Simulation summary

ωB97M-V/SMD//B3LYP-D4 with no outer waters gives the [TaF₂(OH)₄]⁻ anion in water (octahedral, singlet) a minimum Ta–F Wiberg bond order of 0.59, a largest WBI among the Ta–F bonds of 0.62, a smallest Ta–O(hydroxide) Wiberg bond index (WBI) of 0.76 and a maximum Ta–OH Wiberg bond index of 0.84.